Computed values

crystal & system & method & shortest bond from adsorbate Ru to surface Ru [Å] & shortest bond from adsorbate C to surface Ru [Å] & longest C-C bond length within the adsorbate [Å] & longest Ru-C bond length within the adsorbate [Å] & longest C-O bond length within the adsorbate [Å] \\
\hline
Ru(tmm)(CO)3 adsorbed on Ru(10-15) precovered with 8.9 NH per nm² & 1.69 nm² cell, tmm: trimethylenemethane & rev-vdW-DF2 & 2.68 & 1.94 & 1.48 & 2.23 & 1.20 \\